First-principles data

## Pca2_1 ZrO₂ (010) slab in vacuum (2 cation layers), polar axis c, bare
HSE06 on r2SCAN+rVV10 geometries results
remark: not checked against measurements; it may have no barrier to the lower form; only metastable; the k-mesh can miss a band edge
electron affinity (EA) based on the bulk conduction band edge, averaged over the top and bottom surfaces: 2.44 eV

## Pca2_1 Hf₀.₅Zr₀.₅O₂ (101) slab in vacuum (8 cation layers), polar axis c, Hf and Zr in alternate planes, with 3 × (O replaced by NH) on each face per 37 Å² cell
r2SCAN+rVV10 results
remark: not checked against measurements; it may have no barrier to the lower form; sensitive to the arrangement of H; only metastable; the k-mesh can miss a band edge
electron affinity (EA) based on the bulk conduction band edge, on the face with positive polarisation charge: 0.43 eV
bulk-referenced electron affinity (negative polarization face): 2.20 eV

## free-standing (210) slab of antipolar orthorhombic (Pbca) HfO₂ with 8 cation layers, indexed on a 10.0 × 5.2 × 5.0 Å cell, with 6 H2O taken up on each face per 73 Å² cell
r2SCAN+rVV10 results
remark: not checked against measurements; sensitive to the arrangement of H; the k-mesh can miss a band edge
electron affinity (EA) based on the bulk conduction band edge, averaged over the top and bottom surfaces: 1.46 eV